* a-InGaZnO (In:Ga:Zn = 2:1:3), In atom (bonded to 5 O; 3.57 Å from the defect) at an O vacancy with one H 2.2 Å away (charge -1; as H on metal; the missing O was bonded to 1 Ga and 2 Zn; the metals nearest to the vacant site are In at 1.6 Å, In at 1.8 Å, Ga at 2.5 Å, Zn at 2.6 Å and Zn at 3.2 Å): HSE06 on r²SCAN geometries (remark: such values missed their lab check, which had only other elements; a learned potential made the glass; the structure isn't a minimum in HSE06; metals trap two of the electrons, and in HSE06 such forms are almost never as stable as charge +1; includes a lasting rearrangement of the glass) indium-115 quadrupolar coupling C_Q -277 MHz
* amorphous Ga-Zn oxide (Ga:Zn = 1:5), O atom (bonded to 4 Zn; 3.32 Å from the defect) at an O vacancy (charge +2; the missing O was bonded to 5 Zn; nearest metals Zn at 2.3 Å, Zn at 2.3 Å, Zn at 2.4 Å, Zn at 2.6 Å and Zn at 2.7 Å): r2SCAN (remark: such values missed their lab check; a learned potential made the glass; includes a lasting rearrangement of the glass) ¹⁷O NMR quadrupolar coupling parameter C_Q 3.27 MHz, electric-field-gradient (EFG) asymmetry η 0.37
* NH₂/H-terminated Si(100)-(2×1) (one of each per dimer, all NH₂ on the same side of the dimer row), adsorbed product of the step N-H* + InMe3 → N-InMe2* + CH4, adsorbate coverage of 0.85 per nm²: r²SCAN on r²SCAN+rVV10 geometries (remark: the product may have lower forms) adsorption-induced vacuum level shift ΔE_vac (relative to the surface without adsorbate) 0.18 eV
* amorphous In-Ga oxide (In:Ga = 1:5), Ga atom (bonded to 4 O; 3.94 Å from the defect) at interstitial H (charge +1; as a hydroxyl; nearest metals Ga at 2.5 Å, Ga at 2.6 Å, In at 2.7 Å, Ga at 3.2 Å and Ga at 3.4 Å): LAK on r²SCAN geometries (remark: such values missed their lab check; a learned potential made the glass; includes a lasting rearrangement of the glass) gallium-71 quadrupolar coupling C_Q 25.5 MHz
* iridium [Fm3̄m], Cl adatom on the (111) surface, close-packed B step (triangular riser) of the non-reconstructed (332) vicinal face, 12.5 Å terrace width, Cl line density 1 per 8.1 Å of step: r²SCAN+rVV10 on rescaled PBEsol geometries (remark: this method missed its lab check) energetic preference for the best step site over the best terrace site (positive for accumulation at steps) 0.57 eV, change in step energy per unit length on moving Cl from the terrace to the step -70 meV/Å, log₁₀ of the step/terrace Boltzmann population ratio per site at 25 °C (lowest-energy site of each, dilute limit) 9.6, log₁₀ of the step/terrace Boltzmann population ratio per site at 200 °C (lowest-energy site of each, dilute limit) 6.1, log₁₀ of the step/terrace Boltzmann population ratio per site at 400 °C (lowest-energy site of each, dilute limit) 4.3
* adsorbed Al(CH₃)I splitting into adsorbed AlI and CH₃ on the η2-CuAl(001) slab (Al/Cu-terminated, axes b < c < a): rev-vdW-DF2 (remark: this method missed its lab check) ETS − EIS, with the adsorbed reactant as initial state 0.65 eV
* alpha-quartz silica, defect pair of a Ge substitutional on Si and an Al substitutional on Si, total spin moment of 1 μB in the 0 charge state and 0 μB in the -1 charge state: HSE06 total mass-weighted distortion ΔQ (0/-1) 2.29 amu^½ Å, largest atomic displacement between the 0 and -1 charge states 0.16 angstrom
* perovskite cell of 8 CaTiO₃ units with co-substitution of 1 Ca by Nd and 1 Ti by Al, single-domain crystal at 0 K modeled by one zero-stress SQS, strain held fixed, space group P1, pseudocubic lattice constants a ≤ b ≤ c: LDA (remark: the same calculation in r2SCAN+rVV10 missed its lab check; the perovskite cell's tilts and polarity may come from its cation order; the cell is polar, so this may be a frozen ferroelectric's response; r2SCAN+rVV10 overestimates undoped CaTiO3's permittivity) dielectric constant along b between fields of ±1 MV/cm 99.8, field-induced polarization at 1 MV/cm along the b axis, for the stiffer field polarity 8.71 μC/cm², energy storage density at 1 MV/cm along b, in the stiffer direction 3.97 J/cm³, induced polarization along b at 1 MV/cm for the field polarity with the larger response 8.79 μC/cm², energy storage density at 1 MV/cm along b, in the softer direction 3.97 J/cm³